Computed values

Q: What does r2SCAN+DMFT at 600 K give for Bi<sub>4</sub>Ru<sub>3</sub>IrO<sub>14</sub> (bismuth ruthenium iridium oxide) (R-3m, No. 166) (double counting: following, bands: r2scan, kelvin: 600) (remark: with mostly assumed scattering)?
A: The electronic contribution to the thermal conductivity of the paramagnetic phase at 600 K (DMFT) is 9.5 W/mK.